crystal	symmetry	case	theory	remark	isotropic aggregate V_S [km/s]	Debye temperature (elastic) [K]
Ag₂CoNiAl₄	P4mm	at the lattice parameters of Ru₂CoNiAl₄	r2SCAN	-	3.488	501.6
SiGe2	C2221	-	PBEsol	-	3.233	394.4
Mn₄NiC₂As	P-6m2	-	r2SCAN	-	3.151	469.3
SrZn₂O₃	Immm	-	HSEsol	-	3.245	471.9
Ta₄CrFe₃	I4/mmm	I4/mmm-type order, 50% pairs of dissimilar atoms	MACE-MPA-0 (machine-learned potential)	-	2.550	349.8
ordered GaAs₀.₅P₀.₅	Pmc2₁	-	HSE06	-	3.300	390.8
CaLaGaGe	Amm2	at the lattice parameters of CaLaGaSi	HSE06	-	2.756	306.4
AuAgSn₄	Imma	-	PET-OMat-S (machine-learned potential)	doubtful: it relaxed to a cell whose proportions differ from the given one's by over 8%	0.699	80.07
IrCo₅Ni	Cmmm	-	MACE-MPA-0 (machine-learned potential)	-	3.152	463.1
CsRbMgI₄	Cmcm	-	PET-MAD-S 1.6 (machine-learned potential)	-	1.296	120.4
Th2NAsO	Cm	-	MACE-MPA-0+D3(BJ) (machine-learned potential)	-	2.603	320.8
ordered Al₀.₅In₀.₅N	P3m1	-	PBEsol	-	3.730	528.6
BaSrO4	C2/m	-	PBEsol	-	2.375	316.8
Nb₃VCr₂Co₂	Cmcm	-	PET-OMat-S (machine-learned potential)	-	2.553	354.9
TaMnPd₆	P4/mmm	P = 10 GPa	HSE06	-	2.890	395.0
CoNi₁₂Cu₃	P4/mmm	-	r2SCAN	-	3.174	479.9